crystal; space group; theory; remark; result
platinum sesquisulfide; R3̄m; r2SCAN+rVV10; -; "ratio of the second-greatest to the greatest of the three principal plasma energies 1; share of sunlight that a flat surface absorbs 50 %; transmittance of daylight through a film 10 nm thick 22 %; plasmonic quality −ε1/ε2 at 633 nm 0.00; reflectance at 633 nm 49 %; contrast of the reflectance between polarisations at 633 nm 7 points"
Ca₃Y₂Te₃Se₂; R3m; r2SCAN+rVV10; only rough, in a semimetal; ratio of the second-greatest to the greatest of the three principal plasma energies 1
ScNi₄In; F4̄3m; r²SCAN; -; "ratio of the second-greatest to the greatest of the three principal plasma energies 1; share of sunlight that a flat surface absorbs 38 %; transmittance of daylight through a film 10 nm thick 30 %; plasmonic quality −ε1/ε2 at 633 nm 0.34; reflectance at 633 nm 56 %; contrast of the reflectance between polarisations at 633 nm 0 points"
Mg₃Zr₉C₂N₁₀; P3̄m1; r²SCAN; -; "ratio of the second-greatest to the greatest of the three principal plasma energies 1; share of sunlight that a flat surface absorbs 51 %; transmittance of daylight through a film 200 nm thick 9 %; plasmonic quality −ε1/ε2 at 555 nm 0.00; reflectance at 555 nm 8 %; contrast of the reflectance between polarisations at 555 nm 0 points"
ThAl₃C₃; P6₃/mmc; r²SCAN; -; "ratio of the second-greatest to the greatest of the three principal plasma energies 1; share of sunlight that a flat surface absorbs 63 %; transmittance of daylight through a film 200 nm thick 0.00 %; plasmonic quality −ε1/ε2 at 555 nm 0.00; reflectance at 555 nm 36 %; contrast of the reflectance between polarisations at 555 nm 18 points"
CaAuAl; Pnma; r²SCAN; -; "ratio of the second-greatest to the greatest of the three principal plasma energies 0.92; share of sunlight that a flat surface absorbs 37 %; transmittance of daylight through a film 10 nm thick 31 %; plasmonic quality −ε1/ε2 at 633 nm 0.31; reflectance at 633 nm 52 %; contrast of the reflectance between polarisations at 633 nm 20 points"
Sn₃S₄; Pm3̄m; r2SCAN+rVV10; -; "ratio of the second-greatest to the greatest of the three principal plasma energies 1; share of sunlight that a flat surface absorbs 51 %; transmittance of daylight through a film 10 nm thick 57 %; plasmonic quality −ε1/ε2 at 633 nm 0.00; reflectance at 633 nm 13 %; contrast of the reflectance between polarisations at 633 nm 0 points"
Na₈PdGa; P4/nmm; r²SCAN; -; "ratio of the second-greatest to the greatest of the three principal plasma energies 1; share of sunlight that a flat surface absorbs 12 %; transmittance of daylight through a film 10 nm thick 71 %; plasmonic quality −ε1/ε2 at 633 nm 4.18; reflectance at 633 nm 87 %; contrast of the reflectance between polarisations at 633 nm 6 points"
C15 MgCu₂; -; r²SCAN; -; "ratio of the second-greatest to the greatest of the three principal plasma energies 1; share of sunlight that a flat surface absorbs 18 %; transmittance of daylight through a film 10 nm thick 38 %; plasmonic quality −ε1/ε2 at 800 nm 5.17; reflectance at 800 nm 93 %; contrast of the reflectance between polarisations at 800 nm 0 points"
W3Be4C5; P-6m2; r²SCAN; only rough, in a semimetal; ratio of the second-greatest to the greatest of the three principal plasma energies 1
MgScTi₆N₈; Fm3̄m; r²SCAN; -; "ratio of the second-greatest to the greatest of the three principal plasma energies 1; share of sunlight that a flat surface absorbs 40 %; transmittance of daylight through a film 10 nm thick 72 %; plasmonic quality −ε1/ε2 at 633 nm 0.46; reflectance at 633 nm 34 %; contrast of the reflectance between polarisations at 633 nm 0 points"
LaAl3Si4; P-4m2; r²SCAN; -; "ratio of the second-greatest to the greatest of the three principal plasma energies 1; share of sunlight that a flat surface absorbs 27 %; transmittance of daylight through a film 10 nm thick 15 %; plasmonic quality −ε1/ε2 at 300 nm 0.99; reflectance at 300 nm 68 %; contrast of the reflectance between polarisations at 300 nm 1 points"
Y₂SnSe₂; P4/nmm; r²SCAN; -; "ratio of the second-greatest to the greatest of the three principal plasma energies 1; share of sunlight that a flat surface absorbs 54 %; transmittance of daylight through a film 10 nm thick 51 %; plasmonic quality −ε1/ε2 at 633 nm 0.00; reflectance at 633 nm 38 %; contrast of the reflectance between polarisations at 633 nm 8 points"
divanadium nitride; P4₂/mnm; r²SCAN; -; "ratio of the second-greatest to the greatest of the three principal plasma energies 1; share of sunlight that a flat surface absorbs 38 %; transmittance of daylight through a film 10 nm thick 22 %; plasmonic quality −ε1/ε2 at 633 nm 0.32; reflectance at 633 nm 63 %; contrast of the reflectance between polarisations at 633 nm 10 points"
MgAuGa; P4/nmm; r²SCAN; -; "ratio of the second-greatest to the greatest of the three principal plasma energies 1; share of sunlight that a flat surface absorbs 26 %; transmittance of daylight through a film 10 nm thick 31 %; plasmonic quality −ε1/ε2 at 300 nm 1.10; reflectance at 300 nm 64 %; contrast of the reflectance between polarisations at 300 nm 3 points"
Ba₂GeTe; Cmcm; r2SCAN+rVV10; -; "ratio of the second-greatest to the greatest of the three principal plasma energies 0.72; share of sunlight that a flat surface absorbs 71 %; transmittance of daylight through a film 200 nm thick 1 %; plasmonic quality −ε1/ε2 at 555 nm 0.00; reflectance at 555 nm 30 %; contrast of the reflectance between polarisations at 555 nm 11 points"